Calculated properties

## PdCuZnAl (P4mm)
SCAN results
electronic DOS in a window of about ±0.2 eV centered on the Fermi energy: 0.267 states/eV per atom
average v_F: 10.20 10⁵ m/s

## 3R-niobium disulfide
HSEsol results
electronic DOS in a window of about ±0.2 eV centered on the Fermi energy: 0.734 states/eV per atom
average v_F: 2.805 10⁵ m/s

## RbTaF₃ (Pm3̄m), under biaxial strain of -0.75% in the (001) plane
HSE results
electronic DOS in a window of about ±0.2 eV centered on the Fermi energy: 0.895 states/eV per atom
ΔE vs. the undeformed cell: 0.178 meV per atom
mean biaxial stress (tension positive): -0.483 GPa

## C15b Laves phase MgSnCu₄
MS-B86bl results
electronic DOS in a window of about ±0.2 eV centered on the Fermi energy: 0.145 states/eV per atom

## Ir₂MgGa (Fm3̄m)
MS0 results
electronic DOS in a window of about ±0.2 eV centered on the Fermi energy: 0.301 states/eV per atom
average v_F: 8.796 10⁵ m/s

## Ga₃NAs₂ (P3m1), under biaxial strain of +1.2% in the (101̄0) plane
r²SCAN results
electronic DOS in a window of about ±0.2 eV centered on the Fermi energy: 0.082 states/eV per atom
ΔE vs. the undeformed cell: 2.555 meV per atom
mean biaxial stress (tension positive): 1.823 GPa

## SrCdSi (I4̄m2)
HSE12s results
electronic DOS in a window of about ±0.2 eV centered on the Fermi energy: 0.436 states/eV per atom

## PdFeOTe (P4/nmm), at p = 4.5 GPa
r²SCAN results
remark: doubtful: this method may have relaxed the cell to another structure than the given one
electronic DOS in a window of about ±0.2 eV centered on the Fermi energy: 0.457 states/eV per atom
spin polarization around the Fermi energy: -30.36 %
highest spin magnetic moment among all atomic sites: 3.803 μ_B

## SrPdCd (P-6m2)
WC results
electronic DOS in a window of about ±0.2 eV centered on the Fermi energy: 0.452 states/eV per atom

## TiIrCuAl6 (P4mm)
r²SCAN results
electronic DOS in a window of about ±0.2 eV centered on the Fermi energy: 0.371 states/eV per atom

## hafnium triselenide (P2₁/m), -1.5% biaxial (001) strain at constant perpendicular cell length
rVV10 results
electronic DOS in a window of about ±0.2 eV centered on the Fermi energy: 0.145 states/eV per atom
ΔE vs. the undeformed cell: 4.728 meV per atom
mean biaxial stress (tension positive): -2.001 GPa

## Fe₅Ru (C2/m)
GGA-PBEsol results
electronic DOS in a window of about ±0.2 eV centered on the Fermi energy: 0.919 states/eV per atom
spin polarization around the Fermi energy: 24.48 %
G_H: 102.3 GPa
E_VRH: 265.5 GPa
highest spin magnetic moment among all atomic sites: 2.413 μ_B
Poisson's ratio ν_H in the Hill approximation: 0.297

## Sc₃SiTe₂ (Immm)
SCAN results
electronic DOS in a window of about ±0.2 eV centered on the Fermi energy: 0.394 states/eV per atom

## TiRuCu₄ (F4̄3m), at the lattice parameters of TiAgCu₄
HSE results
electronic DOS in a window of about ±0.2 eV centered on the Fermi energy: 0.698 states/eV per atom

## AgV4GaC2 (P-6m2)
r²SCAN results
electronic DOS in a window of about ±0.2 eV centered on the Fermi energy: 0.527 states/eV per atom

## CaPdGa2Si (Imm2)
AM05 results
electronic DOS in a window of about ±0.2 eV centered on the Fermi energy: 0.306 states/eV per atom

## orthorhombic platinum silicide, +1% axial strain in the [001] direction
GGA-PBEsol results
electronic DOS in a window of about ±0.2 eV centered on the Fermi energy: 0.242 states/eV per atom
ΔE vs. the undeformed cell: 0.999 meV per atom
applied uniaxial stress (σ > 0 for tension): 1.996 GPa

## BaPdCdGa (R3m), +2% [0001] uniaxial strain, lateral dimensions fixed
HSE results
electronic DOS in a window of about ±0.2 eV centered on the Fermi energy: 0.481 states/eV per atom
average v_F: 6.176 10⁵ m/s
ΔE vs. the undeformed cell: 1.997 meV per atom
applied uniaxial stress (σ > 0 for tension): 1.121 GPa

## nickel monoaluminide (Imma)
r²SCAN results
remark: doubtful: it relaxed to a cell whose proportions differ from the given one's by over 8%
electronic DOS in a window of about ±0.2 eV centered on the Fermi energy: 0.229 states/eV per atom
average v_F: 7.119 10⁵ m/s
intraband plasma frequency ω_p (isotropic average): 5.444 eV
ρ_0λ averaged over transport directions: 13.06 10⁻¹⁶ Ω m²

## Al4ZnGa (P4/mmm), on the lattice of Mg4ZnGa
HSE12+SOC results
electronic DOS in a window of about ±0.2 eV centered on the Fermi energy: 0.402 states/eV per atom

## NaTiPoTe (R3̄m)
GGA-PBEsol results
electronic DOS in a window of about ±0.2 eV centered on the Fermi energy: 0.548 states/eV per atom
spin polarization around the Fermi energy: 39.52 %
highest spin magnetic moment among all atomic sites: 0.753 μ_B

## ordered Zr₀.₅Ti₀.₅N (Pmmn)
r²SCAN+D3(BJ) results
electronic DOS in a window of about ±0.2 eV centered on the Fermi energy: 0.372 states/eV per atom

## MgAu₂GeO₄ (I4̄), at the lattice parameters of MgAg₂GeO₄
MS2 results
electronic DOS in a window of about ±0.2 eV centered on the Fermi energy: 0.404 states/eV per atom

## MgTaRh₂ (I4/mmm)
HSE results
electronic DOS in a window of about ±0.2 eV centered on the Fermi energy: 0.263 states/eV per atom
average v_F: 7.151 10⁵ m/s